| Crystal | Symmetry | System | Theory | Result |
|---|---|---|---|---|
| tetragonal TiNbAl2 | #123 | 3/3 superlattice | PET-OMat-S (machine-learned potential) | incompressibility 126 GPa |
| ZrTaC2 | R-3m | 1 + 1 superlattice | GGA-PBEsol | DOS near EF (about ±0.4 eV) 0.275 states/eV per atom; GH 208.4 GPa; E_VRH 504.1 GPa; VRH Poisson's ratio 0.209; longitudinal wave velocity of the polycrystalline aggregate 7.358 km s⁻¹; aggregate shear-wave velocity VS 4.461 km s⁻¹ |
| tetragonal Fe6SiGe | #115 | 2/2 superlattice | PET-OMat-S (machine-learned potential) | GH 79.81 GPa; E_VRH 204.3 GPa; VRH Poisson's ratio 0.280; longitudinal wave velocity of the polycrystalline aggregate 5.810 km s⁻¹; aggregate shear-wave velocity VS 3.212 km s⁻¹; Debye temperature from elastic constants 469.4 K |
| orthorhombic Pt10SnPb | #51 | 2/2 superlattice | r²SCAN | density 19.40 g/cm^3; mean NN distance 2.804 Å; cell parameter a 4.076 Å; b-axis lattice constant 3.982 Å; c-axis lattice parameter 24.02 Å; average distance between Sn and its 12 nearest neighbours 2.825 Å |